DFT results

- Y5LaP2As4 [C2/m]: DFT (PBEsol) calculated Eg 0.0 eV
- WZn2O4 [C2/c]: PET-MAD-S 1.6 (machine-learned potential) (remark: without LO-TO splitting) highest Γ-point phonon frequency 839 cm^-1
- PdRb2I2Br4 [I4/mmm], Cl substituting for Br, 1 in 16: DFT (r2SCAN) ΔE_sub -0.2 eV
- Sn2CdPbSe4 [Pmmm]: DFT (PBEsol) bulk modulus 58 GPa